lanthanum tantalate (LaTaO₄) in I4₁/a, (1 0 1)-oriented surface, 9.7 Å thin film / MACE-MPA-0+D3(BJ) (machine-learned potential) / surface energy γ 1.28 J/m²
Na2CdSTe in P3m1, Zn substituting for Cd, 1 in 9 / PBEsol / energy of substitution 0.02 eV
In₂Te in P3̄m1, Bi substitutional on Te (Bi_Te), 1 in every 9 substituted / HISS (remark: doubtful) / DOS near EF (about ±0.4 eV) 0.227 states/eV per atom
Ti3AuAl2 in Cmmm, (100) surface, 5.8 Å film / PET-MAD-S 1.6 (machine-learned potential) / surface energy γ 1.93 J/m²
GeS2 in Fdd2, Rh substituting for Ge (site 2 of 2), 1 in 12 / r²SCAN / energy of substitution 1.67 eV
FeCo3Ni8 in P-31m, Au substituting for Ni (next to 3 Fe and 9 Ni), 1 in 24 / r²SCAN / a 4.301 Å / cell parameter along the c axis 8.141 Å / average nearest-neighbor distance at the 12-coordinate dopant site 2.551 Å / volume change per atom 2.065 %
Zr₆PtIn in Pm3̄, W substitutional on Zr (W_Zr), 1 in every 24 substituted / v2-sregTM / DOS near EF (about ±0.4 eV) 0.975 states/eV per atom
Ta₄FeCo in I422, (1 0 0)-oriented surface, 6.0 Å thin film / HISS (remark: doubtful: it includes the strain energy of another functional's geometry) / surface energy γ 3.27 J/m²
Hf8Al in I4/mmm, (001) surface, 6.4 Å film / r²SCAN / surface energy γ 1.86 J/m²
Zr₃Pt₅ in P4/mmm, Ta substitutional on Zr (Ta_Zr) (14-fold site), 1 in every 12 substituted / r²SCAN (remark: doubtful) / energy of substitution 1.05 eV
CrCuAl in P4/nmm / HSE06 (remark: doubtful: it includes the strain energy of another functional's geometry) / formation energy 0.15 eV atom⁻¹
MgSc₂GeO₆ in R3, Y substitutional on Sc (Y_Sc) (site 1 of 2), 1 in every 14 substituted / PET-OMat-S (machine-learned potential) / energy of substitution 0.19 eV